First-principles data

formula	symmetry	case	method	remark	result
orthorhombic titanium cobalt phosphide (TiCoP)	Pnma, no. 62	(010) facet, 5.3 Å film	GGA-PBEsol	-	DOS near EF (about ±0.2 eV) 0.971 states/eV per atom
PdTe5	P2/m	(100) surface, 20.3 Å film	GGA-PBEsol	-	DOS near EF (about ±0.2 eV) 0.528 states/eV per atom
(101̄0) AlTi₂N MAX phase surface	-	12.8 Å film	DFT-LDA	-	DOS near EF (about ±0.2 eV) 0.720 states/eV per atom
hexagonal niobium sulfide (NbS₂)	P6̄m2, no. 187	2D form, 1 layer	HSE06+D3(BJ)	-	DOS near EF (about ±0.2 eV) 0.755 states/eV per atom
Ba5Mg4Ga	P4/mmm	-	DFT-LDA	doubtful	DOS near EF (about ±0.2 eV) 0.794 states/eV per atom
tetragonal Y₅PdCu₄ intermetallic	P4/mmm, no. 123	(101) facet, 10.1 Å film	r2SCAN meta-GGA	-	DOS near EF (about ±0.2 eV) 0.656 states/eV per atom
monoclinic Zr₄C₂O	C2/m, no. 12	-	HSE06 hybrid DFT	-	DOS near EF (about ±0.2 eV) 0.271 states/eV per atom
tetragonal Fe₄PtPd₂Ni₃ intermetallic	P4mm, no. 99	-	GGA-PBEsol	-	DOS near EF (about ±0.2 eV) 0.845 states/eV per atom; spin polarization around the Fermi energy -46.77 %; G_VRH 92.15 GPa; Hill Young's modulus EH 241.8 GPa; C11 389.9 GPa; C12 90.01 GPa
monoclinic magnesium scandium selenide (MgSc₅Se₆)	C2/m, no. 12	(010) facet, 5.7 Å film	r2SCAN meta-GGA	-	DOS near EF (about ±0.2 eV) 0.553 states/eV per atom
tetragonal In₃Sn intermetallic	I4/mmm, no. 139	(100) facet, 9.4 Å film	optB88-vdW	doubtful	DOS near EF (about ±0.2 eV) 0.569 states/eV per atom
orthorhombic platinum telluride (PtTe₅)	Cmmm, no. 65	(100) facet, 4.1 Å film	r²SCAN+SOC	doubtful	DOS near EF (about ±0.2 eV) 0.641 states/eV per atom
rhombohedral Sc₄Au₃In intermetallic	R3̄m, no. 166	(112̄0) facet, 7.2 Å film	r²SCAN+SOC	-	DOS near EF (about ±0.2 eV) 0.741 states/eV per atom